Compound; Space group; Functional; Result
rhombohedral Ag₂Cl₆HgMg; R3, No. 146; r²SCAN; V/N 23.2 Å³ per atom
triclinic AuI₆Na; P1̄, No. 2; r²SCAN+rVV10; "C11 20.5 GPa; C12 8.9 GPa; C13 9.2 GPa; C22 20.0 GPa; C23 10.0 GPa; C33 10.6 GPa"